DFT results

Ba2InTe4 (P21/m), neutral In-on-Te antisite (site 2 of 3), 28-atom cell, from the pure elements
functional: hybrid DFT (HSE06)
remark: doubtful: it includes the strain energy of another functional's geometry
defect formation energy: 2.01 eV

H2Pb3O3I2 (P-1), neutral I vacancy (1-fold site), 40-atom cell
functional: hybrid DFT (HSE06)
computed widest gap in the density of states around E_F: 1.942 eV
computed highest occupied to lowest unoccupied eigenvalue gap: 0.866 eV
total magnetic moment per cell: 1 Bohr magnetons
max. atomic spin moment m_s: 0.251 Bohr magnetons

Y4CoIrPd (P2/m)
functional: HISS
computed energy band gap: 0.00 eV

OsRuP4 (110) surface (P2/m), thickness t = 7.5 Å
functional: DFT (r2SCAN)
vacuum work function: 5.03 eV

Cd3Zn2SeTe4 (11-20) surface (R3m), thickness t = 8.8 Å
functional: DFT (PBEsol)
ionization potential (IP): 5.33 eV

Ba4PBr5 (Immm)
functional: DFT (PBEsol)
remark: doubtful
hole eff. mass (directional harmonic avg.): 2.350 mₑ

Ge3SeTe2 (11-20) surface (P3m1), thickness t = 6.1 Å
functional: DFT (r2SCAN)
ionization potential (IP): 5.17 eV

L12 PtNi3 (Pm-3m), Li(Pt), sublattice concentration 1/8
functional: PBEsol+DMFT
largest persistent d-electron local moment in the paramagnet: 0.332 Bohr magnetons
largest equal-time local magnetic moment of any d shell: 1.052 Bohr magnetons